Crystal; Symmetry; Case; Theory; Remark; ⁹¹Zr dipolar hyperfine term T (A∥ = a_iso + 2T) [MHz]
monoclinic zirconium(IV) oxide; P21/c, #14; Cu at the Zr position, charge 0, spin 1/2, about C1 symmetry, nucleus: Zr with 7 O at 2.08 to 2.18 Å, 2.08 Å from the atom with the most spin; PBEsol on HSE06 geometries; "hardly checked against measurements for such a metal; the isotropic part lacks core polarization"; -0.36
ordered Hf0.5Zr0.5O2; Pc, #7; interstitial N, polar orthorhombic phase, Hf and Zr in alternate (001) planes, charge 0, spin 1/2, about C1 symmetry, nucleus: Zr with 7 O at 2.03 to 2.27 Å, 4.58 Å from the atom with the most spin; DD-PBE0 on HSE06 geometries; the isotropic part lacks core polarization; -0.67